LDA gives nitrogen-doped HfO2, monoclinic P21/c polymorph, 6.25% anion-site substitution, 3.12% of O sites vacant as compensation (variable-cell relaxation to zero stress, Hf32O58N4 supercell) a direction-averaged clamped-strain static permittivity of 17.4, a lowest principal static κ at fixed strain of 15.1, an intermediate principal static dielectric constant (strain-clamped) of 18.1 and a largest principal static dielectric constant at fixed strain of 18.8.